DFT results

We ran r²SCAN on SmOs4B4 [P42/n] and found that its DOS at EF is 0.73 per eV per atom.